Simulation summary

VASP (PBEsol with hybrid band edges) gives CuI, doped with 10^15.5 cm⁻³ O, grown at 350 °C with anion share 0.4 and 10^0 bar of hydrogen (remark: hydrogen from H2 or its compound with the anion, whichever gives it the lower chemical potential) a log₁₀ of the valence-band hole concentration in cm⁻³ of 18.59, an acceptor ionization energy of 0.391 eV, a log10 of the solubility limit in cm⁻³ of 18.65 and a solute supersaturation Δμ of -0.426 eV.